Q: What does PBE give for the hafnium molybdenum nitride HfMoN2 in P-6m2?
A: The density of states within about 0.2 eV of the Fermi energy is 0.612 states/eV per atom and the mean magnitude of the group velocity on the Fermi surface is 2.862 10⁵ m/s.

Task: estimate the RPBE result for Ge substituting for Al (site 1 of 2) in ScAl3 in P4/mmm (under -1.5% of biaxial strain in the (001) plane, 8.33% Ge).
Answer: density of states within about 0.4 eV of the Fermi energy 0.358 states/eV per atom

Q: What does PW91 give for Ca4Al6O13 in I-43m (remark: doubtful: it includes the strain energy of another functional's geometry)?
A: The ΔEf is -3.07 eV/atom.

Q: What does PBEsol give for ScAl3N4 in P-43m?
A: The lattice parameter a is 4.500 angstrom, the ρ_calc is 3.316 g cm⁻³, the average nearest-neighbor distance ⟨dNN⟩ is 1.934 angstrom and the mean Sc–neighbor distance (4 nearest neighbors) is 2.048 angstrom.